r2SCAN+rVV10 gives orthorhombic Ti2N2Se in Immm a net magnetic moment μ of 0.00 μB/atom.
r2SCAN+rVV10 predicts that monoclinic Cd3K2GeP4 in Cm has a net magnetic moment μ of 0.00 μB/atom.
HSE06 gives hexagonal AuYO2 in P6_3/mmc a net magnetic moment μ of 0.00 μB/atom.
r²SCAN gives orthorhombic LaCaB2N2 in Amm2 a net magnetic moment μ of 0.00 μB/atom.
r²SCAN gives orthorhombic Sn3SeS2 in Cmc2_1 a net magnetic moment μ of 0.00 μB/atom.
r²SCAN predicts that ε-TiO has a net magnetic moment μ of 0.00 μB/atom.
r2SCAN+rVV10 predicts that Tl3AsS3 in R3m has a net magnetic moment μ of 0.00 μB/atom.
r2SCAN+rVV10 gives WAs2 in C2/m a net magnetic moment μ of 0.00 μB/atom.
r2SCAN+rVV10 gives rhombohedral Na3BAs2 in R-3c a net magnetic moment μ of 0.00 μB/atom.
optB86b-vdW gives monoclinic TaTe3 in P2_1/m a net magnetic moment μ of 0.00 μB/atom.
r²SCAN predicts that tetragonal TaScC2 in I4_1/amd has a net magnetic moment μ of 0.00 μB/atom.
r2SCAN+rVV10 gives orthorhombic AuNaS in Cmcm a net magnetic moment μ of 0.00 μB/atom.
r²SCAN predicts that Be2VN3 in Cmc21 has a net magnetic moment μ of 0.00 μB/atom.
r2SCAN+rVV10 predicts that L12 InLa3 (remark: the magnetic order is undecided) has a net magnetic moment μ of 0.17 μB/atom.
r²SCAN predicts that trigonal Re3NaO9 in P-3m1 has a net magnetic moment μ of 0.00 μB/atom.
PBEsol predicts that orthorhombic Ag2MgSb in Cmcm has a net magnetic moment μ of 0.00 μB/atom.
r2SCAN+rVV10 predicts that orthorhombic PtRbCsP2 in Cmcm has a net magnetic moment μ of 0.00 μB/atom.
r²SCAN predicts that Na5SrSnSb in R3m has a net magnetic moment μ of 0.00 μB/atom.
PBEsol predicts that cubic TlPo in Fm-3m has a net magnetic moment μ of 0.00 μB/atom.
r²SCAN predicts that tetragonal W2ThO8 in I4/m has a net magnetic moment μ of 0.00 μB/atom.
r2SCAN+rVV10 predicts that SrAg2 in Imma has a net magnetic moment μ of 0.00 μB/atom.
r²SCAN predicts that rhombohedral Zn2Be2KP3 in R-3m has a net magnetic moment μ of 0.00 μB/atom.
r2SCAN+rVV10 predicts that CrSeBr in Pmmn (remark: the magnetic order is undecided) has a net magnetic moment μ of 1.00 μB/atom.
r²SCAN predicts that ThPd3 in I4/mmm has a net magnetic moment μ of 0.00 μB/atom.